Crystal  Symmetry  System  Method  Remark  Result
monoclinic Cu₂CdGeTe₂Se₂  C2  Se-site vacancy, at the defect's most favorable μ limit  r2SCAN+rVV10 with HSE06 band edges  further charges may be stable  formation energy at the VBM for charge state 0 1.53 eV
trigonal MgZn₂N₂  P3̄m1  C incorporated on the N sublattice, in equilibrium with the competing phases the host would decompose into  r2SCAN with HSE06 band edges  further charges may be stable  formation energy at the VBM for charge state -1 4.88 eV
cubic ordered Hg₀.₇₅Zn₀.₂₅S  P4̄3m  Al incorporated on the Zn sublattice, at the defect's most favorable μ limit  r2SCAN+rVV10 with HSE06 band edges  -  formation energy at the VBM for charge state +1 -1.03 eV; formation energy at the VBM for charge state 0 0.01 eV
tetragonal Ca₄GeP₄  P4₂/nmc  Ge-site vacancy, at the defect's most favorable μ limit  r2SCAN with HSE06 band edges  further charges may be stable  formation energy at the VBM for charge state +4 1.09 eV; formation energy at the VBM for charge state +3 0.63 eV; formation energy at the VBM for charge state +2 0.43 eV; formation energy at the VBM for charge state 0 1.77 eV; formation energy at the VBM for charge state -1 2.93 eV; formation energy at the VBM for charge state -2 3.74 eV
monoclinic ordered In₀.₂₅Al₀.₇₅N  Cm  In on the Al site, Wyckoff position 2a at (0.75, 0, 0.09), chemical potentials set by the host's decomposition phases  r2SCAN with HSE06 band edges  -  formation energy at the VBM for charge state 0 -0.01 eV
orthorhombic CdP₂ (cadmium diphosphide)  Pna2₁  H interstitial defect, at the defect's most favorable μ limit  r2SCAN with HSE06 band edges  -  formation energy at the VBM for charge state +1 0.41 eV; formation energy at the VBM for charge state 0 2.25 eV; formation energy at the VBM for charge state -1 3.19 eV
orthorhombic La₂MgZnTe₅  Cmc2₁  F incorporated on the Te sublattice, Wyck. 4a, frac. coords. 0 0.29 0.02, most defect-favoring growth limit  r2SCAN+rVV10 with HSE06 band edges  further charges may be stable  formation energy at the VBM for charge state +1 0.48 eV; formation energy at the VBM for charge state 0 1.82 eV
tetragonal BeCN₂  I4̄m2  Si incorporated on the N sublattice, in equilibrium with the competing phases the host would decompose into  r2SCAN with HSE06 band edges  -  formation energy at the VBM for charge state +3 5.42 eV; formation energy at the VBM for charge state +2 5.92 eV; formation energy at the VBM for charge state +1 6.81 eV; formation energy at the VBM for charge state -1 12.54 eV
orthorhombic ordered CdTe₀.₇₅S₀.₂₅  Pmm2  F incorporated on the Te sublattice, 1c position, (x, y, z) = (0.5, 0, 0.27), growth chemical potentials minimizing the defect's E_form  r2SCAN+rVV10 with HSE06 band edges  -  formation energy at the VBM for charge state +1 0.47 eV; formation energy at the VBM for charge state -1 2.68 eV
triclinic Y₄Hf₃O₁₂  P1̄  O self-interstitial, at the defect's most favorable μ limit  r2SCAN with HSE06 band edges  -  formation energy at the VBM for charge state +2 0.92 eV; formation energy at the VBM for charge state +1 1.33 eV; formation energy at the VBM for charge state 0 2.33 eV; formation energy at the VBM for charge state -1 4.29 eV; formation energy at the VBM for charge state -2 5.70 eV
zinc-blende InP  F-43m  interstitial Ag, in the growth that favours it most  r2SCAN+rVV10 with HSE06 band edges  -  formation energy at the VBM for charge state +1 0.60 eV; formation energy at the VBM for charge state 0 2.01 eV
hexagonal WSi2  P6222  B on Si's site, in the growth that favours it most  r2SCAN with HSE06 band edges  -  formation energy at the VBM for charge state 0 1.22 eV; formation energy at the VBM for charge state -1 1.23 eV
tetragonal ordered CaGe₀.₅Si₀.₅N₂  I4̄  Ca on the Ge site, in equilibrium with the competing phases the host would decompose into  r2SCAN with HSE06 band edges  -  formation energy at the VBM for charge state +4 2.61 eV; formation energy at the VBM for charge state +3 2.98 eV; formation energy at the VBM for charge state +2 3.81 eV; formation energy at the VBM for charge state +1 3.90 eV; formation energy at the VBM for charge state 0 4.89 eV; formation energy at the VBM for charge state -1 6.30 eV
luzonite-type In₀.₂₅Ga₀.₇₅P  -  O incorporated on the P sublattice, at the defect's most favorable μ limit  r2SCAN with HSE06 band edges  -  formation energy at the VBM for charge state +1 1.00 eV; formation energy at the VBM for charge state 0 2.34 eV; formation energy at the VBM for charge state -1 3.21 eV
orthorhombic barium indate  -  Sn incorporated on the In sublattice, Wyck. 4a, frac. coords. 0 0 0.5, most defect-favoring growth limit  r2SCAN with HSE06 band edges  further charges may be stable  formation energy at the VBM for charge state +1 -1.38 eV; formation energy at the VBM for charge state 0 0.79 eV
monoclinic In(NO₃)₃ (indium(III) nitrate)  Cc  Mg incorporated on the In sublattice, in equilibrium with the competing phases the host would decompose into  r2SCAN with HSE06 band edges  further charges may be stable  formation energy at the VBM for charge state 0 1.60 eV; formation energy at the VBM for charge state -1 3.06 eV